Computed values

| Crystal | Space group | Case | Method | Remark | Result | observed |
|---|---|---|---|---|---|---|
| MgPd3Pt2 | P-3m1, No. 164 | - | r2SCAN meta-GGA | - | E_form -0.3 eV/atom | - |
| Ca2H2BrI | P4mm | - | DFT (PBEsol) | - | static dielectric constant ε0 8 | - |
| AuHS | P-1, No. 2 | - | r2SCAN+D3(BJ) | - | volume per atom 19 Å³ per atom | - |
| Cd6SSe3Te2 | P31m, No. 157 | - | HSE06 hybrid DFT | - | highest phonon frequency at q = 0 for the cell used in the calculation 264.4 cm⁻¹; mixing energy relative to Cd2SeTe and Cd2SeS in the P3m1 structure -3.179 meV atom⁻¹ | - |
| In2NbRh4Ta3 | Amm2, No. 38 | -0.8% (010) biaxial strain | r2SCAN meta-GGA | - | density of states within about 0.2 eV of the Fermi energy 0.723 states/eV per atom; elastic strain energy 1.922 meV atom⁻¹; mean in-plane normal stress in the tension-positive convention -2.187 GPa | - |
| Pt2YZn3 | Imm2, No. 44 | - | r2SCAN meta-GGA | - | λe-ph 0.465; mean free path of electrons at 300 K 6.223 nm | - |
| Cu2Sn3 | P-3m1, No. 164 | - | r2SCAN meta-GGA | - | volume per atom 21 Å³ per atom | - |
| β-tin | - | - | WC+SOC | - | computed E_gap 0.0 eV | band gap 0 eV (a metal, no gap) |
| CdMgO2 | P4/mmm | - | DFT (PBEsol) | - | lowest optical phonon frequency at Γ (imaginary shown as negative) 133.6 cm⁻¹ | - |
| Cd3ZnS2Te2 | P3m1 | at 6 GPa | LDA+SOC | - | volume per atom 24 Å³ per atom | - |
| KNaCdS2 | I-4m2 | - | r2SCAN meta-GGA | doubtful | mh* (harmonic average over directions) 0.879 m₀ | - |
| AgAsMgO4 | Cmcm, No. 63 | - | r2SCAN+D3(BJ)-ATM | - | volume per atom 12 Å³ per atom | - |
| GaNaO4Sn | I-4, No. 82 | - | PET-OMAD-S (machine-learned potential) | - | lowest optical phonon frequency at Γ (imaginary shown as negative) 132.9 cm⁻¹; average lattice thermal conductivity at 300 K 2.818 W/(m·K); lattice thermal conductivity perpendicular to the c axis at 300 K 3.095 W/(m·K); lattice thermal conductivity parallel to c (300 K) 2.264 W/(m·K); lattice thermal conductivity (κxx + κyy + κzz)/3 at 300 K with one isotope per element 2.828 W/(m·K) | - |
| AlGa3N2P2 | Cm, No. 8 | - | AM05 | doubtful: the gap is so narrow that the bands may be crossed or inverted | computed smallest direct gap 0.198 eV | - |
| Br4Cl2CsLiZr | C2, No. 5 | - | DFT (PBEsol) | - | computed smallest direct gap 3.101 eV | - |
| InAl3SbAs3 | P3m1 | +3% biaxial strain in the (10-10) plane | r2SCAN+SOC | - | elastic strain energy 18.70 meV atom⁻¹; mean in-plane normal stress in the tension-positive convention 3.734 GPa | - |
| Ba2FeO3 | Immm | - | HSE06 hybrid DFT | doubtful | volume per atom 17 Å³ per atom | - |
| Sn3Ge7 | R3m | - | DFT (PBEsol) | - | density of states within about 0.2 eV of the Fermi energy 0.111 states/eV per atom | - |
| AuBiRb2 | Cmcm, No. 63 | - | HSE06 hybrid DFT | - | mass per unit volume 5.929 g cm⁻³; ⟨dNN⟩ 3.203 Å; cell length a 11.29 Å; length of lattice vector b 8.047 Å; length of lattice vector c 7.114 Å; ⟨dNN⟩ (Au site, 2-fold coordination) 2.744 Å | - |
| Ag2Ga2S3Te | C2, No. 5 | +0.75% (010) biaxial strain | OFR2 | - | elastic strain energy 0.363 meV atom⁻¹; mean in-plane normal stress in the tension-positive convention 0.436 GPa | - |
| YLF (LiYF4) | P4/mmm, No. 123 | - | HSE06 hybrid DFT | - | computed E_gap 9.2 eV | LiYF4 (I41/a): optical gap 10.5 eV (host band transition energy) |
| Sn2W | I4/mcm, No. 140 | - | rSCAN | - | density of states within about 0.2 eV of the Fermi energy 0.431 states/eV per atom | - |
| As2Ba2Sr | P-3m1, No. 164 | -1.5% (0001) biaxial strain | M06 | - | computed E_gap 1.8 eV | - |
| CuLi2S3SeV | Cm, No. 8 | - | HSEsol | - | speed of sound (shear waves, polycrystal) 1.836 km/s; θD from elastic constants 211.8 K | - |
| MgZnSe2 | R-3m | - | DFT-LDA | - | lowest optical phonon frequency at Γ (imaginary shown as negative) 58.38 cm⁻¹ | - |
| MgAlInS4 | P222 | - | r2SCAN meta-GGA | - | static dielectric constant ε0 8 | - |
| MgTi2Ta | Cmmm | - | PET-MAD-S 1.6 (machine-learned potential) | doubtful: it relaxed to a cell whose proportions differ from the given one's by over 8%; without LO-TO splitting | ω_max(Γ) 239 cm⁻¹ | - |
| HfP2Sc | I41/amd, No. 141 | - | PET-OMAD-S (machine-learned potential) | - | C44 42.42 GPa; VRH Poisson's ratio 0.266; isotropic aggregate VP 5.767 km/s; speed of sound (shear waves, polycrystal) 3.256 km/s; θD from elastic constants 414.5 K | - |
| AgAuI2 | P63/mmc, No. 194 | - | DFT (PBEsol) | - | effective mass of electrons 0.23 m₀ | - |
| HfNbSe2Te2 | P-3m1, No. 164 | - | rVV10 | - | lowest optical phonon frequency at Γ (imaginary shown as negative) 22.84 cm⁻¹ | - |
| Al3Ni2 | Immm, No. 71 | +2% (100) biaxial strain, out-of-plane dimension fixed | BEEF-vdW | - | computed E_gap 0.0 eV | - |
| scandium niobate (ScNbO4) | F-43m, No. 216 | - | HSE06 hybrid DFT | - | VRH Poisson's ratio 0.423; isotropic aggregate VP 7.021 km/s; speed of sound (shear waves, polycrystal) 2.559 km/s; θD from elastic constants 284.3 K | - |